## pristine cobalt (0001) substrate, surface Co atom (bonded to 9 Co, and to 2 O of the adsorbate; 0.2 Å above the adsorbate-free surface's top heavy atom) beside reacted H2O2 (split into 2 × OH (on Co)), 1.19 nm⁻² coverage
r2SCAN ΔSCF on r2SCAN+rVV10 geometries results
remark: other products may be lower; about the mean of a spin-split line
cobalt 2p3/2 core-electron binding energy shift (ΔCEBE) from the same level in the substrate: -0.07 eV
Co 2p3/2 core-level shift excluding final-state screening, relative to the same line of the substrate: -0.22 eV
screening component of the substrate-referenced cobalt 2p3/2 binding-energy shift: 0.15 eV

## uncovered (111) face of CoSi₂ with a terminal silicon–cobalt–silicon trilayer, surface Co atom (bonded to 7 Si, and to S of the adsorbate; 0.7 Å below the adsorbate-free surface's top heavy atom) beside reacted SOCl2 (split into OS (on Co and Si) and 2 × Cl (on Co and Si)), 0.91 nm⁻² coverage
RPBE ΔSCF on r2SCAN+rVV10 geometries results
remark: its lab check passed, but had no case like this; other products may be lower
cobalt 2p3/2 core-electron binding energy shift (ΔCEBE) from the same level in the substrate: 0.00 eV